DFT results

PtRh6Mg in #12 by DFT-LDA (remark: doubtful: it includes the strain energy of another functional's geometry) -> formation energy -0.11 eV/atom
In5Ag3 in #8 by DFT (PBEsol) -> formation energy 0.02 eV/atom
Sc3HfCo4 in Pmmm, spins alternating (010) planes by DFT (PBEsol) -> density 7.782 g/cm³, mean distance to the nearest neighbour 2.642 Å
Co9WTa2 in #160 by MACE-MPA-0 (machine-learned potential) (remark: without LO-TO splitting) -> highest zone-center phonon frequency 280 cm-1